Compound	Symmetry	System	Method	Remark	Result
Rb2CdZn2S4	C2/m	(010) surface, 7.7 Å film	DFT-HSE06	-	ionization energy 5.44 eV
Fe6CoPd3Ni2	P4mm	Cu substituting for Pd (site 3 of 3), 8.33% Cu	DFT-PBEsol	-	average DOS within approximately ±0.4 eV of the Fermi level 0.865 states/eV per atom; electron spin polarization in an energy window around EF -52.95 %; net spin magnetic moment per cell 81.69 μ_B; largest atomic spin magnetic moment 2.872 μ_B
rhombohedral La2Ir3Ni	R-3m, No. 166	-	N12	-	mean atomic volume 18.0 Å3/atom
monoclinic Ge6SiC	Cm, No. 8	(010) surface, 5.6 Å slab	HISS	doubtful: it includes the strain energy of another functional's geometry	surface energy per unit area 1.09 J/m²